Computed values

| compound | symmetry | theory | result |
|---|---|---|---|
| monoclinic Ag<sub>2</sub>BiAsTe<sub>4</sub> | P2/m | r2SCAN+rVV10 | minimum Ag–Te interatomic distance 2.92 angstrom; minimum As–Te interatomic distance 2.97 angstrom; minimum Bi–Te interatomic distance 3.09 angstrom |
| AgCN4H4 | P-1 | r2SCAN+rVV10 | E<sub>hull</sub> 302 meV per atom; cohesion energy 3.86 eV/atom; crystallographic density D<sub>x</sub> 3.20 g/cm3 |
| Ti2Cr4Si3C3 | C2/c | r²SCAN | average Ti Bader charge 1.55 e; average Cr Bader charge 0.95 e; average Si Bader charge -0.69 e; average C Bader charge -1.62 e |
| orthorhombic ThRuH<sub>3</sub> | Cmcm | r²SCAN | minimum Ru–H interatomic distance 1.71 angstrom; minimum Th–H interatomic distance 2.43 angstrom |
| pyroxene NaMnGe<sub>2</sub>O<sub>6</sub> | - | r2SCAN+U | mean Mn spin moment together with the spin it induces in its surroundings 4 Bohr magnetons |
| monoclinic K<sub>2</sub>Sn<sub>3</sub>Br<sub>8</sub> | C2/m | r2SCAN+rVV10 | electron effective mass 0.56 mₑ |
| Rb3Ac3NpS8 | R-3m | r2SCAN+rVV10 | formation energy from the elements -2.10 eV/atom |
| tetragonal YZrAs | P4/nmm | r²SCAN | unscreened Drude plasma frequency ħω_p 3.51 eV; minimum principal-axis bare plasma energy ħω_p,min 2.20 eV; lowest plasmon energy 16.61 eV; percentage of solar radiation absorbed by an opaque slab 52 %; luminous transmittance of a 10 nm thick film 37 %; width of the hyperbolic region 0.00 eV |
| Rb2CaPbF6 | Fm-3m | r²SCAN | average Rb Bader charge 0.91 e; average Ca Bader charge 1.66 e; average Pb Bader charge 1.58 e; average F Bader charge -0.84 e |
| Li2Pb2US6 | C2/m | r2SCAN+rVV10 | electron effective mass for density of states calculations 32 mₑ; electron effective density of states (Nc) at room temperature 4.5e+21 cm^-3; energy offset of the second conduction band from the first 0.25 eV; effective mass of a hole (m*<sub>h</sub>) 0.94 mₑ; m*<sub>DOS</sub>,h 4.0 mₑ; valence band effective density of states N<sub>v</sub> at room temperature 2e+20 cm^-3 |
| cubic HfTaTc<sub>2</sub> | Fm-3m | r²SCAN | minimum Hf–Tc interatomic distance 2.78 angstrom; minimum Ta–Tc interatomic distance 2.78 angstrom |
| hexagonal La<sub>3</sub>SnN | P6<sub>3</sub>/mmc | r2SCAN+rVV10 | average La Bader charge 1.25 e; average Sn Bader charge -2.01 e; average N Bader charge -1.75 e |